Calculated properties

Within r2SCAN+rVV10, a V(Te)^× center in Ge2SeTe (space group R3m) (28-atom cell, chemical potentials of the pure elements) is found to have a defect formation energy of 2.7 eV.

A V(Mo)^× center in MoRu2Si (space group P4/mmm) (32-atom cell, chemical potentials of the pure elements) was studied in r2SCAN+SOC, where its defect formation energy equals 2.9 eV.

Within WC, a v(Ba)^× center (10-fold site) in Ba3O5V (space group I4/mcm) (36-atom cell, chemical potentials of the pure elements) (remark: doubtful: it includes the strain energy of another functional's geometry) is found to have a defect formation energy of 2.4 eV.

Within DFT-PBEsol, a neutral Mo vacancy in MoPt7 (space group I4/mmm) (40-atom cell, Pt-rich) is found to have a defect formation energy of 0.0 eV.